1. tetragonal Ir2Hf2La in I4/mmm, No. 139, (100) surface plane, 4.5 Å film: r²SCAN+SOC average DOS within approximately ±0.2 eV of the Fermi level 1.001 states/eV per atom
2. orthorhombic Sn6Au2Mn in Immm, No. 71: HSE06 average DOS within approximately ±0.2 eV of the Fermi level 0.355 states/eV per atom, spin polarization ratio near the Fermi energy 2.95 %, largest single-site spin moment (m_max) 4.193 μB
3. LaSnO, (100) film, about 10 Å thick (on the ordered crystal's own axes), with Lu for the outermost La: PBEsol+U average DOS within approximately ±0.2 eV of the Fermi level 0.225 states/eV per atom
4. Hf2MoZn2 in Cmmm: HSE06 average DOS within approximately ±0.2 eV of the Fermi level 0.551 states/eV per atom
5. tetragonal Al2BaSi2 in I4/mmm, No. 139, (101) surface plane, 8.0 Å film: HSE06 average DOS within approximately ±0.2 eV of the Fermi level 0.217 states/eV per atom
6. monoclinic Ni3TlO6 in C2/m, No. 12, (010) surface plane, 4.2 Å film: GGA-PBEsol average DOS within approximately ±0.2 eV of the Fermi level 0.870 states/eV per atom
7. InCuRhZr, (110)-oriented film, about 9 Å thick, with Au for the outermost Cu: vdW-DF3-opt2 average DOS within approximately ±0.2 eV of the Fermi level 0.721 states/eV per atom
8. tetragonal Rh2Ir in I41/amd, No. 141, (001) surface plane, 22.8 Å film: optB88-vdW average DOS within approximately ±0.2 eV of the Fermi level 1.335 states/eV per atom